[DD-PBE0 on HSE06 geometries] ZnO, Ag on the Zn site (Ag_{Zn}), charge +1, spin 1, about Cs symmetry, nucleus: Zn with 4 O at 1.95 to 2.01 Å, 3.41 Å from the atom with the most spin, mean of 2 alike: quadrupole coupling eQVzz/h of ⁶⁷Zn = 11.2 MHz, net spin on the atom (in its Voronoi cell) = 0.005 electrons